Calculations on GaAlBaTe4 in #111 with DFT (PBEsol) yield an energy of formation of -0.8 eV/atom.